Computed values

crystal	case	functional	remark	E_seg vs. substitutional solute in bulk Mo (E_seg < 0: segregation favored) [eV]
tungsten at the Σ11 (113)[1-10] symmetric tilt boundary of body-centered cubic Mo	replacing the most tightly squeezed molybdenum atom, one solute atom for every 0.99 nm²	r2SCAN	this method missed its lab check	0.07